## PbTe3 (P4/nmm), Se substituting for Te (next to 6 Te), 1 in 24
PET-MAD-S 1.6 (machine-learned potential) results
ΔE_sub: 0.1 eV

## Mg3BN3 (P63/mmc), Ru substituting for Mg (4-fold site), 1 in 18
SevenNet-0 (machine-learned potential) results
ΔE_sub: 3.3 eV

## monoclinic Sc3Ni7P4 (C2/m), Ni-site Cu (site 2 of 4), 1/14 substitution
SevenNet-l3i5 (machine-learned potential) results
ΔE_sub: 0.7 eV

## orthorhombic Na2CdBr4 (Cmmm), Na-site Rb, 1/8 substitution
PBEsol results
ΔE_sub: -0.1 eV

## tetragonal ScZr5Ru4 (P4/mmm), Zr-site Na (site 3 of 3), 1/20 substitution
r²SCAN+SOC results
remark: doubtful: it includes the strain energy of another functional's geometry
ΔE_sub: 2.7 eV

## zincblende indium monoantimonide, In-site Al, 1/16 substitution
MS-PBEl results
ΔE_sub: -0.1 eV

## orthorhombic Y3Co3In (Cmcm), In-site Sn, 1/6 substitution
PBEsol results
ΔE_sub: -0.6 eV

## Ba2Ag4InSn3 (C222), Cd substituting for Sn (5-fold site), 1 in 9
PBEsol results
ΔE_sub: 0.6 eV